r²SCAN with spin-orbit coupling run on Ge₂InTe in #164 finished: signed inversion gap at the r2SCAN level (positive if normal, negative if inverted) = 0.22 eV
r²SCAN with spin-orbit coupling run on CaGe₂S₂ in #164 finished: signed inversion gap at the r2SCAN level (positive if normal, negative if inverted) = -0.11 eV
r²SCAN with spin-orbit coupling run on RaS₃Ti in #194 finished: signed inversion gap at the r2SCAN level (positive if normal, negative if inverted) = 0.08 eV
r²SCAN with spin-orbit coupling run on BeFe₂Si₂Ti in #12 finished: signed inversion gap at the r2SCAN level (positive if normal, negative if inverted) = -0.40 eV